| Crystal | Space group | Method | Remark | Result |
|---|---|---|---|---|
| Y2Br4ICl | Cm | r²SCAN+D3(BJ) | without LO-TO splitting | highest-frequency Γ mode without LO–TO splitting 249 cm⁻¹ |
| Al7InO12 | Pm | PBEsol | - | min. optical phonon freq. at Γ (imag. as negative) -38.78 cm⁻¹; mean high-frequency relative permittivity 3.110; direction-averaged n(0) 1.764 |